At the DFT-PBEsol level, ordered SrAgP0.5Sb0.5 [P-6m2] shows a mean atomic volume of 25.1 Å³ per atom.
According to PET-OMat-S (machine-learned potential), C3Cr2La2 [C2/m] has a mean atomic volume of 14.8 Å³ per atom.
At the DFT-PBEsol level, CaIrLaZn [Amm2] ([001] axis strained uniaxially by -1.5%) shows a mean atomic volume of 23.5 Å³ per atom.
According to DFT-r2SCAN, Ga5LaY4 [P4/mmm] has a mean atomic volume of 23.4 Å³ per atom.